Relaxed structures from a DFT study of these cases:
- an N vacancy with added 2 H near the interface of SiO2 on the polar faces of GaN
- an N vacancy near the interface of SiO2 on the polar faces of GaN

They can include metastable forms and reference structures, such as a clean host or a free molecule. Learned potentials proposed many of the starting structures, and made any amorphous part.

A periodic cell (Ga79H8N74O73Si33, charge +1), relaxed in r2SCAN:
267
Lattice="11.4786 0 0 -0.4415 11.4701 0 0.483 -0.349 25.1699" pbc="T T T"
N 2.302 8.866 0.431
N 8.46 7.221 0.51
N 4.6 11.132 0.585
N 9.387 4.199 0.691
N 6.253 4.902 0.736
N 3.226 5.753 0.706
N 0.121 6.496 0.71
N 5.414 8.036 0.673
N 1.893 0.476 0.85
N 1.02 3.487 0.84
N 10.716 9.58 0.82
N 7.729 10.374 0.832
N 10.325 1.204 0.895
N 7.204 1.943 0.878
N 4.115 2.744 0.958
Ga 10.259 7.753 1.241
Ga 4.076 9.37 1.201
Ga 3.728 0.901 1.329
Ga 11.131 4.755 1.347
Ga 8.02 5.448 1.254
Ga 1.884 7.08 1.252
Ga 7.202 8.571 1.312
Ga 1.034 10.106 1.317
Ga 6.763 0.131 1.363
Ga 8.985 2.445 1.416
Ga 2.771 4.019 1.429
Ga 5.002 6.226 1.353
Ga 0.572 1.725 1.49
Ga 5.889 3.202 1.504
Ga 9.463 10.907 1.48
N 8.073 5.51 3.25
N 1.91 7.068 3.238
N 10.265 7.796 3.236
N 4.104 9.337 3.21
N 6.766 0.138 3.329
N 3.696 0.908 3.318
N 11.165 4.744 3.308
N 4.995 6.279 3.299
N 7.203 8.556 3.269
N 1.037 10.088 3.282
N 0.6 1.703 3.414
N 8.967 2.45 3.371
N 5.884 3.204 3.42
N 2.781 4.003 3.368
N 9.434 10.864 3.407
Ga 1.93 0.399 3.946
Ga 9.398 4.25 3.934
Ga 6.32 5.013 3.945
Ga 3.226 5.8 3.938
Ga 0.136 6.544 3.884
Ga 8.522 7.279 3.913
Ga 5.427 8.071 3.902
Ga 2.366 8.831 3.922
Ga 10.756 9.56 3.935
Ga 7.651 10.336 3.95
Ga 4.561 11.097 3.943
Ga 10.306 1.188 4.005
Ga 7.208 1.914 3.988
Ga 4.1 2.697 3.977
Ga 1.014 3.499 3.989
N 1.923 0.405 5.905
N 7.204 1.925 5.933
N 4.103 2.71 5.933
N 1.021 3.493 5.931
N 9.414 4.244 5.887
N 6.306 5.011 5.896
N 3.244 5.802 5.896
N 0.15 6.549 5.864
N 8.528 7.286 5.89
N 5.452 8.069 5.886
N 2.38 8.837 5.894
N 10.771 9.578 5.897
N 7.663 10.34 5.912
N 4.575 11.102 5.917
N 10.318 1.179 5.955
Ga 3.684 0.91 6.529
Ga 0.622 1.695 6.543
Ga 8.971 2.457 6.519
Ga 5.884 3.221 6.523
Ga 2.788 4.022 6.523
Ga 11.173 4.774 6.522
Ga 8.072 5.488 6.5
Ga 5.007 6.296 6.549
Ga 1.911 7.06 6.527
Ga 10.3 7.809 6.51
Ga 7.213 8.569 6.534
Ga 1.052 10.101 6.544
Ga 9.437 10.845 6.531
Ga 6.786 0.14 6.56
Ga 4.141 9.326 6.566
N 8.052 5.44 8.447
N 6.814 0.138 8.527
N 3.694 0.92 8.486
N 0.651 1.706 8.518
N 8.964 2.449 8.456
N 5.883 3.22 8.481
N 2.781 4.053 8.465
N 11.171 4.787 8.48
N 5.027 6.301 8.536
N 1.912 7.072 8.482
N 10.272 7.83 8.486
N 7.248 8.569 8.528
N 1.074 10.114 8.516
N 9.46 10.851 8.485
N 4.178 9.323 8.556
Ga 10.315 1.194 9.02
Ga 4.086 2.747 9.034
Ga 8.522 7.212 8.991
Ga 7.207 1.948 9.125
Ga 1.032 3.533 9.108
Ga 9.421 4.21 9.091
Ga 0.138 6.585 9.119
Ga 4.592 11.149 9.118
Ga 1.964 0.414 9.173
Ga 6.292 4.976 9.164
Ga 3.239 5.816 9.156
Ga 5.525 8.052 9.213
Ga 2.381 8.826 9.153
Ga 10.792 9.603 9.159
Ga 7.724 10.351 9.193
H 8.316 6.755 10.63
N 10.34 1.259 10.929
N 4.028 2.799 10.919
N 9.421 4.183 11.032
N 0.052 6.686 11.031
N 7.175 1.975 11.086
N 0.993 3.565 11.097
N 3.239 5.862 11.099
N 2.453 8.848 11.11
N 10.893 9.668 11.109
N 4.59 11.18 11.096
N 6.23 4.958 11.237
N 7.812 10.424 11.155
N 2.003 0.474 11.272
N 5.653 8.08 11.274
Ga 0.591 1.741 11.472
Ga 4.236 9.363 11.493
Ga 6.839 0.181 11.739
Ga 3.806 1.084 11.732
Ga 8.981 2.405 11.699
Ga 5.745 3.11 11.707
Ga 11.143 4.886 11.656
Ga 8.051 5.31 11.679
Ga 9.618 10.984 11.701
Ga 2.778 4.067 11.757
Ga 4.965 6.332 11.81
Ga 1.851 7.09 11.825
Ga 10.178 7.97 11.783
Ga 1.147 10.107 11.881
Ga 7.559 8.725 12.117
O 4.852 2.079 13.202
O 10.748 0.039 13.335
H 2.796 4.04 13.278
H 1.781 6.926 13.335
O 8.911 1.937 13.444
O 11.039 5.368 13.394
O 8.346 5.541 13.418
O 6.541 -0.137 13.467
O 1.379 9.689 13.628
O 7.174 8.958 13.87
O 4.905 6.395 13.953
Si 9.724 0.838 14.325
Si 9.724 5.426 14.294
H 5.83 6.361 14.264
Si 6.896 10.421 14.528
Si 4.848 2.467 14.807
O 5.993 3.647 14.898
O 3.192 8.13 14.901
Si 2.285 9.504 14.928
O 3.372 10.716 14.951
O 8.272 11.192 14.951
O 3.369 2.978 15.241
O 9.744 4.112 15.228
O 2.746 5.534 15.339
Si 3.837 6.723 15.293
O 9.693 6.725 15.286
O 10.567 1.613 15.479
O 0.808 3.609 15.735
O 5.25 1.253 15.778
O 5.884 10.29 15.793
Si 2.357 4.048 15.928
Si 10.75 3.13 16.025
O 7.338 5.773 15.963
Si 4.527 11.14 16.021
Si 6.736 4.251 16.222
O 1.444 9.479 16.287
Si 8.544 6.839 16.413
O 8.172 8.407 16.644
O 4.724 6.803 16.652
O 7.771 3.187 16.827
O 10.429 9.835 16.87
O 5.551 4.436 17.314
O 2.614 4.09 17.497
Si 0.424 9.564 17.517
Si 8.954 9.564 17.495
O 3.982 10.84 17.504
O 10.26 3.173 17.588
O 8.018 10.866 17.708
O 9.072 6.322 17.852
Si 5.224 5.891 17.95
Si 8.723 3.084 18.152
O 0.47 8.153 18.331
O 0.86 10.782 18.512
O 6.577 6.371 18.729
O 8.451 1.705 18.922
Si 2.673 4.811 18.929
Si 4.742 -0.201 19.036
Si 7.898 0.194 19.019
O 4.011 5.744 18.991
O 9.302 9.091 19.012
O 6.306 0.158 19.101
O 1.387 5.762 19.133
Si 8.113 5.889 19.092
O 8.289 4.277 19.173
O 3.928 1.167 19.327
Si 0.951 7.25 19.591
O 2.754 3.603 19.968
O 3.899 10.026 20.01
Si 1.099 -0.204 20.059
O 2.256 7.941 20.245
Si 3.036 2.064 20.343
Si 9.351 10.025 20.348
O 1.586 1.311 20.359
O 8.018 10.931 20.359
O 10.574 11.079 20.408
O 8.594 6.57 20.463
O 11.218 7.065 20.665
Si 2.777 9.307 20.941
O 1.514 10.314 21.041
Si 9.761 7.313 21.308
O 9.481 8.899 21.481
O 3.894 2.207 21.703
O 5.346 0.059 22.299
O 3.212 8.918 22.46
Si 4.821 1.486 22.799
O 9.659 6.726 22.836
O 5.727 8.968 23.378
O 4.925 4.483 23.491
O 11.075 4.58 23.529
O 2.33 5.056 23.547
O 1.097 7.658 23.517
O 6.041 2.248 23.558
O 9.779 2.226 23.614
O 8.368 4.413 23.625
O 6.974 6.568 23.648
O 1.135 1.202 23.725
Ga 5.606 10.711 23.741
O 7.794 -0.243 23.786
O 4.278 6.922 23.793
O 8.323 8.639 23.825
Si 2.272 8.705 23.782
O 9.922 10.656 23.81
Ga 0.76 5.901 23.914
Si 8.527 7.053 23.942
O 1.634 10.207 23.873
O 3.717 1.015 23.962
Si 9.797 3.768 24.034
Ga 6.607 4.013 23.95
Ga 10.869 0.897 24.087
Si 3.781 5.394 24.076
Si 5.737 7.572 24.07
Si 8.454 10.176 24.228
Si 2.316 0.283 24.26
H 7.661 1.561 25.021
H 1.516 3.084 24.986
H 11.149 9.351 24.973
H 4.676 2.424 25.112

A periodic cell (Ga79H8N74O73Si33, charge +3), relaxed in r2SCAN:
267
Lattice="11.4786 0 0 -0.4415 11.4701 0 0.483 -0.349 25.1699" pbc="T T T"
N 2.315 8.873 0.441
N 8.473 7.223 0.521
N 4.612 11.144 0.603
N 9.4 4.207 0.718
N 3.241 5.761 0.727
N 0.135 6.503 0.735
N 5.426 8.043 0.691
N 6.266 4.909 0.757
N 10.727 9.587 0.838
N 1.905 0.485 0.861
N 10.335 1.214 0.916
N 7.218 1.954 0.904
N 1.032 3.495 0.862
N 7.74 10.382 0.856
N 4.133 2.753 0.978
Ga 10.27 7.758 1.247
Ga 4.089 9.38 1.201
Ga 3.739 0.912 1.335
Ga 8.033 5.455 1.265
Ga 1.901 7.089 1.258
Ga 7.216 8.575 1.318
Ga 1.048 10.114 1.313
Ga 6.775 0.142 1.372
Ga 8.998 2.455 1.436
Ga 2.785 4.025 1.438
Ga 11.142 4.761 1.363
Ga 5.018 6.232 1.363
Ga 0.584 1.731 1.501
Ga 5.904 3.214 1.527
Ga 9.475 10.917 1.489
N 4.121 9.347 3.222
N 3.708 0.921 3.338
N 11.175 4.748 3.337
N 8.091 5.522 3.277
N 5.019 6.284 3.319
N 1.93 7.074 3.257
N 10.281 7.803 3.26
N 7.22 8.564 3.291
N 1.053 10.099 3.288
N 6.782 0.155 3.352
N 0.612 1.709 3.435
N 8.981 2.465 3.404
N 2.797 4.008 3.386
N 9.45 10.878 3.427
N 5.902 3.22 3.452
Ga 1.943 0.407 3.948
Ga 3.251 5.803 3.937
Ga 0.157 6.547 3.884
Ga 8.538 7.288 3.925
Ga 5.439 8.078 3.901
Ga 2.381 8.843 3.914
Ga 10.775 9.574 3.926
Ga 7.667 10.35 3.946
Ga 4.574 11.107 3.939
Ga 10.319 1.202 4.019
Ga 7.224 1.931 4.009
Ga 4.118 2.708 3.988
Ga 1.031 3.504 3.996
Ga 9.406 4.264 3.957
Ga 6.345 5.026 3.97
N 1.936 0.412 5.925
N 9.411 4.264 5.937
N 6.349 5.029 5.944
N 3.285 5.796 5.904
N 0.179 6.542 5.885
N 8.55 7.303 5.936
N 5.462 8.071 5.902
N 2.392 8.852 5.896
N 10.792 9.595 5.9
N 7.68 10.359 5.926
N 4.588 11.112 5.927
N 10.328 1.196 5.992
N 7.221 1.949 5.971
N 4.129 2.725 5.96
N 1.038 3.495 5.952
Ga 6.795 0.158 6.542
Ga 3.699 0.924 6.52
Ga 0.638 1.7 6.549
Ga 2.805 4.028 6.528
Ga 11.181 4.761 6.522
Ga 1.959 7.063 6.491
Ga 10.343 7.825 6.479
Ga 7.213 8.593 6.513
Ga 4.151 9.335 6.55
Ga 1.065 10.107 6.544
Ga 9.459 10.852 6.525
Ga 8.985 2.476 6.553
Ga 5.904 3.248 6.553
Ga 8.095 5.518 6.564
Ga 5.036 6.295 6.569
N 1.992 7.063 8.442
N 6.814 0.159 8.521
N 3.703 0.934 8.488
N 8.978 2.476 8.522
N 5.91 3.271 8.538
N 2.792 4.052 8.485
N 11.162 4.749 8.5
N 10.351 7.838 8.477
N 7.238 8.605 8.533
N 1.075 10.108 8.548
N 9.487 10.842 8.505
N 0.663 1.702 8.55
N 8.097 5.543 8.612
N 5.077 6.287 8.58
N 4.181 9.325 8.555
Ga 8.587 7.347 8.909
Ga 10.332 1.188 9.023
Ga 4.104 2.755 9.038
Ga 0.227 6.543 8.982
Ga 7.203 1.959 9.114
Ga 1.05 3.526 9.108
Ga 2.391 8.813 9.133
Ga 7.726 10.385 9.138
Ga 4.59 11.15 9.082
Ga 1.98 0.407 9.16
Ga 9.409 4.241 9.183
Ga 3.289 5.802 9.17
Ga 5.51 8.051 9.191
Ga 10.807 9.587 9.181
Ga 6.348 5.006 9.289
N 4.019 2.771 10.933
N 0.286 6.529 10.864
N 10.362 1.166 10.955
N 7.164 1.952 11.088
N 0.987 3.538 11.149
N 3.331 5.801 11.107
N 2.423 8.812 11.105
N 7.792 10.431 11.109
N 4.56 11.173 11.058
N 9.368 4.19 11.182
O 8.614 7.575 11.184
N 10.843 9.512 11.226
N 1.983 0.418 11.286
H 8.273 6.671 11.264
N 5.548 8.068 11.28
N 6.327 4.936 11.439
Ga 0.608 1.711 11.457
Ga 4.164 9.379 11.487
Ga 8.997 2.324 11.636
Ga 11.135 4.871 11.575
Ga 6.788 0.183 11.677
Ga 3.779 1.05 11.719
Ga 5.721 3.072 11.724
Ga 10.586 7.69 11.73
Ga 9.584 10.895 11.74
Ga 2.798 4.046 11.78
Ga 1.989 7.009 11.794
Ga 7.15 8.861 11.925
Ga 1.142 10.058 11.915
Ga 4.971 6.275 12.04
Ga 7.974 4.869 12.436
O 10.545 6.184 13.024
O 4.9 1.929 13.185
O 6.075 10.752 13.247
H 2.82 3.959 13.3
H 1.698 6.862 13.287
O 10.551 -0.044 13.411
O 8.781 1.974 13.409
O 1.334 9.632 13.651
O 7.587 8.93 13.841
O 4.858 6.447 13.852
Si 9.495 5.624 14.153
Si 9.599 0.905 14.318
H 8.234 8.362 14.312
Si 6.892 10.361 14.57
Si 4.886 2.346 14.79
O 6.015 3.545 14.841
O 3.108 8.057 14.948
O 8.513 -0.121 14.999
O 10.042 4.363 14.954
Si 2.241 9.43 14.961
O 3.336 10.647 14.979
O 9.255 6.958 15.053
Si 3.911 6.668 15.163
O 3.437 2.852 15.283
O 2.835 5.44 15.285
O 10.478 1.746 15.379
O 0.902 3.557 15.6
O 5.372 1.1 15.688
O 5.83 10.087 15.727
Si 10.823 3.244 15.895
Si 2.444 3.994 15.906
O 7.304 5.699 15.889
Si 4.515 11.029 16.025
Si 6.694 4.191 16.179
O 1.359 9.483 16.288
Si 8.337 6.869 16.422
O 4.761 6.753 16.573
O 7.836 3.193 16.7
O 8.008 8.446 16.664
O 10.335 9.773 16.858
O 5.538 4.369 17.284
O 10.288 3.347 17.426
O 2.57 4.055 17.486
Si 0.348 9.55 17.525
Si 8.874 9.563 17.535
O 4.051 10.805 17.531
O 7.942 10.867 17.697
O 9.059 6.353 17.755
Si 5.208 5.861 17.879
Si 8.778 3.118 18.041
O 0.412 8.143 18.334
O 0.766 10.787 18.497
O 6.594 6.346 18.622
O 8.561 1.725 18.797
Si 2.66 4.804 18.911
O 4.01 5.723 18.933
Si 7.904 0.258 19.008
Si 8.126 5.891 19.037
O 9.234 9.101 19.036
Si 4.767 -0.174 19.065
O 6.312 0.29 19.115
O 8.319 4.285 19.071
O 1.386 5.771 19.123
O 3.888 1.16 19.302
Si 0.949 7.26 19.591
O 2.747 3.606 19.961
O 3.949 10.043 20.029
Si 1.081 -0.199 20.059
O 2.266 7.968 20.198
O 1.558 1.321 20.344
Si 3.017 2.065 20.339
O 8.02 11.002 20.348
O 8.618 6.566 20.396
Si 9.32 10.044 20.377
O 10.568 11.06 20.45
O 11.223 7.093 20.677
Si 2.798 9.316 20.927
O 1.541 10.333 21.008
Si 9.751 7.316 21.298
O 9.421 8.894 21.485
O 3.89 2.194 21.689
O 5.348 0.067 22.311
O 3.211 8.904 22.444
Si 4.822 1.498 22.802
O 9.631 6.716 22.814
O 5.726 8.98 23.4
O 4.935 4.492 23.507
O 1.099 7.667 23.537
O 9.782 2.236 23.639
O 6.047 2.257 23.558
O 11.079 4.597 23.553
O 2.339 5.057 23.572
O 1.139 1.208 23.742
O 8.377 4.43 23.657
O 6.972 6.573 23.66
Ga 5.617 10.727 23.75
O 7.806 -0.238 23.806
O 4.278 6.933 23.812
Si 2.285 8.708 23.78
O 9.932 10.659 23.832
Ga 0.774 5.908 23.931
Si 8.527 7.049 23.948
O 8.333 8.639 23.852
O 1.664 10.218 23.877
O 3.723 1.042 23.975
Ga 6.615 4.017 23.961
Ga 10.873 0.904 24.1
Si 9.807 3.778 24.055
Si 3.79 5.401 24.092
Si 5.74 7.581 24.083
Si 8.464 10.178 24.247
Si 2.328 0.295 24.267
H 7.678 1.579 25.046
H 1.526 3.093 25.007
H 11.154 9.357 24.99
H 4.7 2.433 25.131

A periodic cell (Ga79H8N74O73Si33, charge +3), relaxed in r2SCAN:
267
Lattice="11.4786 0 0 -0.4415 11.4701 0 0.483 -0.349 25.1699" pbc="T T T"
N 2.308 8.886 0.45
N 8.47 7.24 0.523
N 4.61 11.156 0.603
N 9.396 4.223 0.723
N 3.236 5.777 0.734
N 0.129 6.517 0.741
N 5.423 8.057 0.695
N 6.262 4.925 0.759
N 10.723 9.602 0.845
N 1.902 0.499 0.868
N 10.331 1.226 0.923
N 7.214 1.968 0.903
N 1.028 3.512 0.868
N 7.739 10.392 0.854
N 4.129 2.769 0.978
Ga 4.086 9.394 1.205
Ga 3.74 0.927 1.333
Ga 8.028 5.471 1.268
Ga 1.894 7.102 1.265
Ga 10.266 7.774 1.252
Ga 7.212 8.588 1.322
Ga 1.043 10.13 1.324
Ga 6.774 0.155 1.37
Ga 8.993 2.47 1.436
Ga 2.781 4.041 1.444
Ga 11.137 4.778 1.371
Ga 5.013 6.248 1.369
Ga 0.581 1.747 1.501
Ga 5.9 3.229 1.526
Ga 9.47 10.929 1.496
N 4.118 9.363 3.227
N 3.709 0.94 3.336
N 11.173 4.77 3.347
N 8.087 5.543 3.28
N 5.014 6.303 3.325
N 1.923 7.091 3.265
N 10.276 7.822 3.268
N 7.216 8.58 3.295
N 1.048 10.115 3.3
N 6.78 0.17 3.351
N 0.61 1.73 3.435
N 8.977 2.485 3.403
N 2.795 4.027 3.391
N 9.445 10.893 3.435
N 5.901 3.239 3.45
Ga 1.944 0.429 3.944
Ga 3.246 5.823 3.944
Ga 0.149 6.57 3.896
Ga 8.534 7.307 3.933
Ga 5.438 8.095 3.91
Ga 2.379 8.858 3.919
Ga 10.769 9.587 3.94
Ga 4.572 11.125 3.942
Ga 10.315 1.222 4.011
Ga 7.22 1.947 4.006
Ga 4.119 2.726 3.988
Ga 1.029 3.523 3.999
Ga 9.401 4.284 3.96
Ga 6.341 5.044 3.972
Ga 7.659 10.364 3.953
N 1.94 0.437 5.918
N 9.41 4.288 5.939
N 6.345 5.051 5.944
N 3.275 5.824 5.913
N 0.167 6.573 5.906
N 8.546 7.324 5.943
N 5.463 8.092 5.913
N 2.393 8.865 5.902
N 10.784 9.61 5.926
N 7.67 10.373 5.933
N 4.585 11.133 5.93
N 10.325 1.221 5.979
N 7.218 1.967 5.966
N 4.133 2.747 5.957
N 1.039 3.518 5.956
Ga 6.791 0.18 6.549
Ga 3.701 0.949 6.523
Ga 0.635 1.717 6.539
Ga 8.981 2.498 6.545
Ga 2.811 4.048 6.523
Ga 11.181 4.786 6.522
Ga 1.948 7.085 6.509
Ga 10.321 7.841 6.516
Ga 7.216 8.605 6.537
Ga 1.074 10.132 6.529
Ga 9.444 10.886 6.512
Ga 5.907 3.269 6.556
Ga 8.091 5.541 6.572
Ga 5.032 6.316 6.574
Ga 4.15 9.356 6.555
N 6.814 0.185 8.529
N 3.712 0.968 8.492
N 0.661 1.715 8.536
N 8.976 2.503 8.507
N 5.922 3.295 8.536
N 2.808 4.076 8.476
N 11.176 4.778 8.503
N 1.968 7.087 8.475
N 1.095 10.144 8.524
N 9.462 10.895 8.486
N 8.091 5.548 8.597
N 5.066 6.31 8.58
N 10.318 7.862 8.561
N 7.236 8.612 8.563
N 4.174 9.352 8.56
Ga 10.322 1.232 9.026
Ga 4.124 2.787 9.047
Ga 0.216 6.558 9.019
Ga 8.54 7.326 9.031
Ga 7.211 1.987 9.132
Ga 1.07 3.534 9.073
Ga 2.388 8.844 9.143
Ga 10.81 9.68 9.101
Ga 7.716 10.404 9.144
Ga 4.592 11.177 9.092
Ga 1.994 0.439 9.156
Ga 9.417 4.259 9.159
Ga 3.283 5.824 9.176
Ga 5.493 8.073 9.2
Ga 6.345 5.033 9.296
N 4.074 2.828 10.941
N 10.348 1.238 10.959
N 0.197 6.572 10.965
N 7.186 1.977 11.107
N 1.037 3.535 11.082
N 9.415 4.232 11.137
N 3.296 5.844 11.115
N 2.417 8.843 11.12
N 10.857 9.653 11.118
N 7.788 10.409 11.12
N 4.569 11.201 11.063
N 2.011 0.456 11.283
O 8.58 7.384 11.284
Ga 10.414 7.87 11.336
N 5.54 8.092 11.279
Ga 0.618 1.725 11.428
N 6.362 5.009 11.408
Ga 11.191 4.811 11.537
Ga 4.175 9.41 11.499
Ga 6.807 0.193 11.689
Ga 3.814 1.103 11.73
Ga 8.987 2.403 11.695
Ga 9.563 10.963 11.711
Ga 5.785 3.143 11.754
Ga 2.818 4.066 11.768
Ga 1.959 7.062 11.809
Ga 7.249 8.735 11.842
Ga 1.138 10.107 11.916
Ga 4.972 6.3 12.018
Ga 8.141 5.324 12.145
O 4.876 1.971 13.19
H 2.736 3.995 13.287
H 1.683 6.858 13.313
O 6.047 10.959 13.321
O 10.608 -0.105 13.387
O 8.86 1.91 13.437
O 11.015 5.48 13.369
O 1.314 9.622 13.64
H 0.34 5.883 13.764
O 4.82 6.376 13.837
O 7.484 8.951 13.802
Si 9.532 5.388 14.201
Si 9.67 0.825 14.329
H 8.132 8.44 14.318
Si 6.872 10.41 14.561
Si 4.849 2.368 14.796
O 6.011 3.532 14.845
O 3.126 8.058 14.886
Si 2.244 9.422 14.936
O 8.586 -0.202 15.008
O 3.327 10.645 14.951
O 9.766 4.104 15.111
Si 3.89 6.651 15.144
O 9.49 6.771 15.068
O 3.384 2.892 15.245
O 2.747 5.473 15.293
O 10.564 1.607 15.427
O 0.811 3.609 15.63
O 5.295 1.127 15.719
O 5.826 10.128 15.737
O 7.389 5.651 15.839
Si 2.382 4.005 15.9
Si 10.772 3.12 15.97
Si 4.486 11.039 16.02
Si 6.72 4.165 16.17
O 1.387 9.427 16.279
Si 8.473 6.785 16.375
O 4.748 6.74 16.547
O 8.137 8.374 16.553
O 7.789 3.122 16.756
O 10.382 9.783 16.865
O 5.552 4.38 17.255
O 10.265 3.196 17.51
O 2.566 4.031 17.474
Si 0.389 9.534 17.526
Si 8.91 9.515 17.494
O 3.993 10.778 17.513
O 7.948 10.797 17.679
O 9.089 6.288 17.766
Si 5.215 5.858 17.858
Si 8.732 3.043 18.093
O 0.429 8.135 18.351
O 0.835 10.772 18.482
O 6.603 6.338 18.6
O 8.497 1.654 18.848
Si 2.667 4.782 18.898
O 4.016 5.703 18.911
Si 4.732 -0.217 19.048
Si 7.88 0.167 18.998
Si 8.122 5.855 19.033
O 9.23 9.023 18.997
O 6.29 0.184 19.085
O 8.292 4.244 19.094
O 1.391 5.748 19.102
O 3.896 1.141 19.304
Si 0.951 7.225 19.597
O 2.746 3.582 19.945
Si 1.081 -0.228 20.042
O 3.902 10.014 20.023
O 2.261 7.919 20.234
O 1.564 1.287 20.35
Si 3.017 2.044 20.335
Si 9.323 9.981 20.33
O 7.998 10.902 20.331
O 8.61 6.529 20.397
O 10.551 11.027 20.359
O 11.221 7.027 20.671
Si 2.769 9.287 20.94
O 1.495 10.283 21.014
Si 9.753 7.272 21.291
O 9.457 8.857 21.458
O 3.883 2.191 21.688
O 5.345 0.071 22.31
O 3.2 8.909 22.46
Si 4.819 1.502 22.802
O 9.625 6.704 22.818
O 5.729 8.989 23.402
O 4.926 4.499 23.517
O 9.778 2.244 23.648
O 6.042 2.265 23.557
O 11.078 4.602 23.559
O 2.333 5.074 23.578
O 1.084 7.681 23.55
O 8.371 4.433 23.66
O 6.972 6.585 23.666
Ga 5.617 10.735 23.749
O 7.806 -0.226 23.808
O 1.138 1.226 23.752
O 4.278 6.943 23.818
Si 2.271 8.72 23.793
O 8.344 8.652 23.836
O 9.935 10.672 23.831
Ga 0.766 5.919 23.938
Si 8.527 7.063 23.948
O 1.654 10.231 23.884
O 3.723 1.047 23.979
Ga 6.609 4.025 23.962
Ga 10.873 0.916 24.107
Si 9.802 3.788 24.061
Si 3.785 5.414 24.099
Si 5.739 7.592 24.088
Si 8.466 10.19 24.244
Si 2.325 0.307 24.273
H 7.675 1.592 25.045
H 1.52 3.115 25.012
H 11.151 9.372 24.997
H 4.692 2.452 25.131
